Computed values

formula, case, functional, remark, quadrupole coupling C_Q of ¹¹⁵In [MHz]
amorphous InGaZnO4, "In atom (bonded to 5 O and 1 H; to 6 O without the defect; 2.08 Å from the defect) at an O vacancy holding one H (charge -1; as H on metal; the missing O was bonded to 3 In and 1 Zn; nearest metals Zn at 1.5 Å, Zn at 1.7 Å, Zn at 1.8 Å, Zn at 2.4 Å and Zn at 3.2 Å)", LAK on r2SCAN geometries, "such values missed their lab check, which had only other elements; a learned potential made the glass; metals trap two of the electrons, and in HSE06 such forms are almost never as stable as charge +1; includes a lasting rearrangement of the glass", 142